First-principles data

Calculations on BN (boron nitride) (space group P63mc) (B4 structure, tensile axis ∥ [10-10], uniaxial stress state) with DFT-PBEsol yield a true tensile stress (at 1% tensile strain) of 9.03 GPa, a true tensile stress (at 2.5% tensile strain) of 21.8 GPa, a true tensile stress (at 5% tensile strain) of 40.7 GPa, a true tensile stress (at 7.5% tensile strain) of 56.4 GPa, a true tensile stress (at 10% tensile strain) of 67.8 GPa and a true tensile stress (at 12.5% tensile strain) of 72.0 GPa.
Calculations on a periodically ordered alloy containing 1 Ge_Cu per 16 Cu lattice sites in Cu (copper) (space group Fm-3m) (Cu15Ge, no net charge, symmetry Im-3m, stretched along [110], other stresses zero) with DFT-PBEsol yield a true tensile stress (at 8.1% tensile strain) of 4.92 GPa, a true tensile stress (at 8.8% tensile strain) of 4.75 GPa and a true tensile stress (at 10% tensile strain) of 4.32 GPa.